First-principles data

When H at an interstitial site in amorphous In-Ga-Zn oxide (In:Ga:Zn = 1:1:2 at. ratio) (charge -1, H bonded to an O whose neighbours are Zn at 2.03 Å, Zn at 2.07 Å, In at 2.48 Å, next O at 2.37 Å from the H) is calculated with r²SCAN (remark: a learned potential made the glass; this method's wavenumbers just missed their lab check), the harmonic ν(O-H) is 3673 cm-1, the O-H bond length is 0.970 Å and the Bader charge of H is 0.57 e.

When H interstitial in amorphous In-W-O (In:W = 14:1) (+1 charge state, OH with O bonded to In×3 (2.24/2.36/2.41 Å), d(H···O) = 1.78 Å to the next O) is calculated with r²SCAN (remark: a learned potential made the glass; this method's wavenumbers just missed their lab check), the harmonic ν(O-H) is 3469 cm-1, the O-H bond length is 0.980 Å and the Bader charge of H is 0.61 e.

We ran r²SCAN on H interstitial in amorphous In-Ga-O (In:Ga = 1:2) (q = -1, hydroxyl with O–Ga = 1.99 Å and O–In = 2.18 Å, next O at 1.59 Å from H) (remark: a learned potential made the glass; this method's wavenumbers just missed their lab check) and found that its harmonic ν(O-H) is 2808 cm-1, its O-H bond length is 1.012 Å and its Bader charge of H is 0.63 e.

When interstitial H in amorphous In-Ga oxide (In:Ga = 3:1) (charge +1, as a hydroxyl whose O is bonded to Ga at 1.92 Å, In at 2.14 Å, In at 2.25 Å, with the next O 1.5 Å from H) is calculated with r²SCAN (remark: a learned potential made the glass; this method's wavenumbers just missed their lab check), the harmonic ν(O-H) is 2591 cm-1, the O-H bond length is 1.021 Å and the Bader charge of H is 0.62 e.

We ran r²SCAN on interstitial H in amorphous In-Ga-Zn oxide (In:Ga:Zn = 3:1:1) (charge +1, as a hydroxyl whose O is bonded to In at 2.14 Å, In at 2.25 Å, In at 2.40 Å, with the next O 1.78 Å from H) (remark: a learned potential made the glass; this method's wavenumbers just missed their lab check) and found that its harmonic ν(O-H) is 3243 cm-1, its O-H bond length is 0.990 Å and its Bader charge of H is 0.62 e.

We ran r²SCAN on H interstitial in amorphous Ga-Zn-O (Ga:Zn = 2:1) (total charge -1, hydroxyl with metal–O distances 2.03 Å (Zn), 2.04 Å (Ga), 2.15 Å (Zn), H lying 2.28 Å from the nearest other O) (remark: a learned potential made the glass; this method's wavenumbers just missed their lab check) and found that its harmonic ν(O-H) is 3685 cm-1, its O-H bond length is 0.970 Å and its Bader charge of H is 0.59 e.

We ran r²SCAN on interstitial H in amorphous In-Ga-Zn oxide (In:Ga:Zn = 1:4:1) (charge -1, as a hydroxyl whose O is bonded to Ga at 1.97 Å, Ga at 2.04 Å, Zn at 2.09 Å, with the next O 1.77 Å from H) (remark: a learned potential made the glass; this method's wavenumbers just missed their lab check) and found that its harmonic ν(O-H) is 3055 cm-1, its O-H bond length is 1.002 Å and its Bader charge of H is 0.62 e.

We ran r²SCAN on H interstitial in amorphous In-Ga-O (In:Ga = 2:1) (total charge +1, hydroxyl with metal–O distances 1.93 Å (Ga), 2.21 Å (In), 2.34 Å (Ga), H lying 1.82 Å from the nearest other O) (remark: a learned potential made the glass; this method's wavenumbers just missed their lab check) and found that its harmonic ν(O-H) is 3367 cm-1, its O-H bond length is 0.983 Å and its Bader charge of H is 0.61 e.

We ran r²SCAN on H interstitial in amorphous In-Zn-O (In:Zn = 5:1) (+1 charge state, OH with O bonded to In×3 (2.20/2.23/2.29 Å), d(H···O) = 1.74 Å to the next O) (remark: a learned potential made the glass; this method's wavenumbers just missed their lab check) and found that its harmonic ν(O-H) is 3132 cm-1, its O-H bond length is 0.995 Å and its Bader charge of H is 0.61 e.

When interstitial H in a-InGaZnO4 cooled at a rate of 3 K ps⁻¹ (q = -1, hydroxyl with O–Ga = 1.86 Å and O–Zn = 1.95 Å, next O at 1.67 Å from H) is calculated with r²SCAN (remark: a learned potential made the glass; this method's wavenumbers just missed their lab check), the harmonic ν(O-H) is 3107 cm-1, the O-H bond length is 0.993 Å and the Bader charge of H is 0.62 e.

We ran r²SCAN on interstitial H in amorphous In-Ga oxide (In:Ga = 1:1) (charge -1, as a hydroxyl whose O is bonded to In at 2.09 Å, In at 2.23 Å, with the next O 1.66 Å from H) (remark: a learned potential made the glass; this method's wavenumbers just missed their lab check) and found that its harmonic ν(O-H) is 3347 cm-1, its O-H bond length is 0.980 Å and its Bader charge of H is 0.59 e.

When H interstitial in amorphous In-Zn-O (In:Zn = 1:5) (+1 charge state, OH with O bonded to Zn×3 (1.99/2.15/2.18 Å), d(H···O) = 1.73 Å to the next O) is calculated with r²SCAN (remark: a learned potential made the glass; this method's wavenumbers just missed their lab check), the harmonic ν(O-H) is 3116 cm-1, the O-H bond length is 0.997 Å and the Bader charge of H is 0.60 e.